When Ti3Ta2Nb2N7 in R3m, no. 160 is calculated with PET-OMAD-S (machine-learned potential), the bulk modulus B_0 is 285 GPa.

When Ni in Fm-3m is calculated with PBEsol (remark: doubtful), the bulk modulus B_0 is 231 GPa. When it is measured, the bulk modulus is 186 GPa (300 K).

We ran MACE-MPA-0 (machine-learned potential) on Al3PAsSb in Imm2, no. 44 and found that its bulk modulus B_0 is 74 GPa.

We ran PET-MAD-S 1.6 (machine-learned potential) on KBeN in Cmce, no. 64 and found that its bulk modulus B_0 is 60 GPa.

When AgCu2Ga in P4/mmm, no. 123 is calculated with MACE-MPA-0 (machine-learned potential) (remark: doubtful: it relaxed to a cell whose proportions differ from the given one's by over 8%), the bulk modulus B_0 is 103 GPa.

We ran PET-MAD-S 1.6 (machine-learned potential) on YP in Fm-3m and found that its bulk modulus B_0 is 81 GPa.

We ran PBEsol on PtCdS2 in P4/mmm, no. 123 and found that its bulk modulus B_0 is 122 GPa.

When B2 MgGd in Pm-3m is calculated with MACE-MPA-0 (machine-learned potential), the bulk modulus B_0 is 40 GPa.

We ran PET-MAD-S 1.6 (machine-learned potential) on Hg2ZnS2Se in Cm, no. 8 and found that its bulk modulus B_0 is 57 GPa.

When CsRbMgSe2 in P-4m2 is calculated with PBEsol, the bulk modulus B_0 is 24 GPa.

We ran MACE-MPA-0 (machine-learned potential) on VH in Fm-3m, no. 225 (on the lattice of NiH) and found that its bulk modulus B_0 is 367 GPa.

When VNbC2 in P4/mmm, no. 123 is calculated with PBE, the bulk modulus B_0 is 296 GPa.

When NiO in R-3m is calculated with PBEsol, the bulk modulus B_0 is 224 GPa. Measurements on NiO (R-3m) find a bulk modulus of 170.99 GPa (trigonal, single crystal, 296 K, isothermal, Hill average, ultrasonic pulse).

When RuNi7Si4 in P-3m1, no. 164 is calculated with PET-OMat-S (machine-learned potential), the bulk modulus B_0 is 212 GPa.

When Ba4CaSn5O15 in P4/mmm, no. 123 is calculated with rigid-ion Morse (force field), the bulk modulus B_0 is 155 GPa.

We ran SevenNet-l3i5 (machine-learned potential) on MnNi3N in P4/mmm, no. 123 and found that its bulk modulus B_0 is 121 GPa.

When V2HF in P-4m2, no. 115 is calculated with MACE-MPA-0 (machine-learned potential) (remark: doubtful: it relaxed to a cell whose proportions differ from the given one's by over 8%), the bulk modulus B_0 is 104 GPa.

We ran PET-OMAD-S (machine-learned potential) on HfWC2 in P4/mmm, no. 123 (on the lattice of HfTiC2) and found that its bulk modulus B_0 is 285 GPa.

When In4SbAs3 in P-43m, no. 215 is calculated with LDA, the bulk modulus B_0 is 56 GPa.

When B1 LaSe is calculated with CHGNet 0.3.0 (machine-learned potential), the bulk modulus B_0 is 72 GPa. Measurements on it find a bulk modulus of 74 GPa.

When VFe2Al in Fm-3m, no. 225 is calculated with PBE, the bulk modulus B_0 is 219 GPa.

When RbF in P63/mmc, no. 194 is calculated with PBE, the bulk modulus B_0 is 20 GPa. Experiment gives RbF (NaCl structure, Fm-3m) a bulk modulus of 26.2 GPa (298 K, adiabatic).

We ran PET-OMat-S (machine-learned potential) on VSiC2 in P63mc, no. 186 and found that its bulk modulus B_0 is 194 GPa.

When Ru4Ge3Sn in R3, no. 146 is calculated with PET-MAD-S 1.6+D3(BJ) (machine-learned potential), the bulk modulus B_0 is 156 GPa.